Computed values

Formula	System	Method	Remark	Result
O_i near the a-HfO2/a-In3GaZn2O8 interface	5.9 Å into the amorphous HfO2 from interface 1, bonded to 2 Hf + 1 O at charge +2, bonded to 3 Hf at charge -2, Fermi level at the VBM of amorphous In3GaZn2O8, against O2 molecules	HISS	one site in one model; not checked against measurements	defect formation energy in charge state +1 1.88 eV; defect formation energy in charge state 0 0.60 eV; defect formation energy in charge state -1 2.91 eV
Ni(CH2CHCH2)Cp adsorbed on Ni(111)	-	rev-vdW-DF2	this method missed its lab check	formation energy (against Ni(CH2CHCH2)Cp(g)) -1.08 eV; formation energy E_f with respect to solid nickel and gaseous CH4 and H2 8.73 eV
MoCp(NH) adsorbed on Mo/N-terminated β-Mo2N(001)	-	rev-vdW-DF2	this method missed its lab check	E_f (vs. Mo(s), CH4(g), NH3(g), H2(g)) 3.71 eV
a Si vacancy near the interface of HfO2 on Si(001)	1.7 Å into the Si from interface 1, the upper (001) face of Si against HfO2, at a site bonded to 4 Si, Fermi level at the VBM of Si, against Si	HISS	one site in one model; includes a wider rearrangement of the stack; not converged with the cell's size; not checked against measurements	defect formation energy in charge state +2 2.19 eV; defect formation energy in charge state +1 2.36 eV
BHOC(CF3)(CHC(CF3)(O)) on the (111) surface of rhodium	-	optB88-vdW//rev-vdW-DF2	the same calculation in rev-vdW-DF2 missed its lab check	formation energy against BH3(g), H2O(g), CH4(g), HF(g) and H2(g) 5.52 eV
near-interfacial V_O in an amorphous ZrO2/Al2O3 bilayer, both layers amorphous	3-coordinated site (all Al) in a-Al2O3, 3.1 Å away from interface 2, EF at the top of the a-ZrO2 valence band, μ set by molecular O2	r2SCAN meta-GGA	one site in one model; not checked against measurements	defect formation energy in charge state +1 3.30 eV; defect formation energy in charge state 0 6.42 eV
Al(CH3CH(CH2)CH3)(CH2CHCH2)(ads) on RhAl(110) terminated by a mixed Al/Rh layer	-	r2SCAN+rVV10//rev-vdW-DF2	the same calculation in rev-vdW-DF2 missed its lab check	formation energy E_f with respect to solid aluminum and gaseous CH4 and H2 3.93 eV
MoF* on Si-terminated tetragonal MoSi2(112) with F* preadsorbed at 12.1 nm⁻²	simulation cell of 1.24 nm² in the surface plane	RPBE//rev-vdW-DF2	the same calculation in rev-vdW-DF2 missed its lab check on clean surfaces; the surface itself rearranges; may include a further rebuilding of the surface	formation energy E_f with respect to solid molybdenum and gaseous HF and H2 -0.13 eV
CH3CH(CH3)NH on Si-terminated CoSi2(111)	-	r2SCAN+rVV10//rev-vdW-DF2	the same calculation in rev-vdW-DF2 missed its lab check	ΔE_form with CH4, NH3 and H2 gases as the energy reference 0.94 eV
SiICH3 adsorbed on Si-terminated TiSi(210) (axes b < c < a)	-	rev-vdW-DF2	this method missed its lab check; some starts fell apart, so it may be short-lived	ΔE_form (ref. CH4(g), SiH4(g), HI(g), H2(g)) -1.59 eV
CH2CH adsorbed on Mo(321)	-	RPBE//rev-vdW-DF2	the same calculation in rev-vdW-DF2 missed its lab check; some starts fell apart, so it may be short-lived	formation energy relative to CH4(g) and H2(g) 1.82 eV
Hf(HCl)NCl on Hf/N-terminated HfN(100)	-	optB88-vdW//rev-vdW-DF2	the same calculation in rev-vdW-DF2 missed its lab check; the program warned about an electronic state	E_f (vs. Hf(s), HCl(g), NH3(g), H2(g)) -3.27 eV
F interstitial in 10:1:1 (In:Ga:Zn) amorphous In-Ga-Zn oxide	fluoride site at q = -1, F–In bond lengths 2.03 and 2.08 Å, Fermi level at the CBM, referenced to ½F2	r2SCAN meta-GGA	a learned potential made the glass; not checked against measurements; one site in one model	formation energy in charge state -1 -2.83 eV
N-for-O substitution in amorphous In-Ga oxide with 3 In to every 1 Ga	O site, original bond lengths 2.01 Å (Ga) and 2.07, 2.08, 2.28 Å (In), Fermi energy at the CBM, relative to ½N2 and ½O2	HSE06 (relaxed in HSE06)	a learned potential made the glass; not checked against measurements, and a related check on crystals missed; one site in one model	formation energy in charge state +1 5.14 eV; formation energy in charge state 0 4.88 eV; formation energy in charge state -1 3.94 eV
O interstitial in 5:1:3 (In:Ga:Zn) amorphous In-Ga-Zn oxide	at a site where it rests at charge 0 as a peroxide ion, with O bonded to Zn at 2.02 Å, Zn at 2.10 Å, In at 2.23 Å, and O bonded to Zn at 2.00 Å, In at 2.31 Å, Fermi level at the conduction band minimum, against ½O2	HISS	a learned potential made the glass; not checked against measurements, and a related check on crystals missed; a single hole may be bound too weakly; one site in one model	formation energy in charge state -1 -0.39 eV
H(ads) on CoSi(100) with mixed Co–Si termination and 16.2 Si(ads) per nm² already present	simulation cell of 1.17 nm² in the surface plane	optB88-vdW//rev-vdW-DF2	the same calculation in rev-vdW-DF2 missed its lab check on clean surfaces; the surface itself rearranges; the layer rearranges into a lower form than its reference; the layer is metastable	reaction energy of formation from gaseous H2 -1.05 eV; change in adsorption energy relative to the clean surface (positive = weaker binding) -0.86 eV
interstitial O2 in amorphous InGaZnO_x (In:Ga:Zn = 1:1:4)	at a site next to a void, relaxing in charge state 0 to triplet O2 with one O not bonded to any metal and the other bonded to Zn at 2.30 Å, Fermi level at the CBM, relative to O2 gas	r2SCAN meta-GGA	a learned potential made the glass; not checked against measurements, and a related check on crystals missed; without dispersion; one site in one model; includes a lasting rearrangement of the glass	formation energy in charge state 0 0.79 eV; formation energy in charge state -2 0.12 eV
near-interfacial V_O in an amorphous HfO2/InGaZnO4 bilayer, both layers amorphous	at a depth of 4.1 Å in amorphous InGaZnO4 from interface 2, with 1 Ga and 3 In nearest neighbors, EF = E_VBM of a-InGaZnO4, relative to molecular O2	HSE06 hybrid DFT	one site in one model; the defect moves or rebonds away from this site; a nearby site is lower; a lower state of another sort isn't counted; a lower structure may be missing; not checked against measurements	defect formation energy in charge state +2 -2.39 eV
F on O's site in amorphous In-Ga-Zn oxide (In:Ga:Zn = 3:2:1)	at an O site originally bonded to In at 2.08 Å, In at 2.13 Å, In at 2.27 Å, Fermi level at the conduction band minimum, against ½F2 and ½O2	HISS	a learned potential made the glass; not checked against measurements; one site in one model	formation energy in charge state +1 -1.06 eV; formation energy in charge state -1 -0.71 eV
Al(C2H5)F on Al/Ni-terminated NiAl(110)	-	rev-vdW-DF2	this method missed its lab check	E_f (vs. Al(s), CH4(g), HF(g), H2(g)) -1.38 eV
cyclo[C(CH2CH3)(SiH)CHCHCHCH] adsorbed on Ni/Si-terminated NiSi(010) (axes b < a < c)	-	rev-vdW-DF2	this method missed its lab check	ΔE_form with CH4, SiH4 and H2 gases as the energy reference 4.74 eV
adsorbed CHC on Ir(211) with preadsorbed O at 5.5 atoms/nm²	simulation cell of 1.09 nm² in the surface plane	rev-vdW-DF2	this method missed its lab check on clean surfaces	formation energy relative to CH4(g) and H2(g) 1.92 eV; change in adsorption energy relative to the clean surface (positive = weaker binding) 0.43 eV
single absorbed water molecule in amorphous InGaZnO4 (as H2O or 2 OH)	at a site beside a void where it rests at charge 0 as two hydroxyls, with O bonded to Ga at 1.83 Å, Zn at 1.92 Å, and O bonded to Ga at 1.91 Å, In at 2.11 Å, Fermi level at the conduction band minimum, against water vapour	HISS	a learned potential made the glass; not checked against measurements, and a related check on crystals missed; without dispersion; one site in one model; includes a lasting rearrangement of the glass	formation energy in charge state 0 -1.70 eV
N on O's site in amorphous In-Ga-Zn oxide (In:Ga:Zn = 1:1:2)	at an O site originally bonded to Ga at 1.83 Å, Zn at 1.95 Å, Zn at 1.97 Å, Zn at 2.05 Å, Fermi level at the conduction band minimum, against ½N2 and ½O2	HSE06 (relaxed in HSE06)	a learned potential made the glass; not checked against measurements, and a related check on crystals missed; one site in one model	formation energy in charge state +1 6.55 eV; formation energy in charge state 0 4.98 eV; formation energy in charge state -1 3.70 eV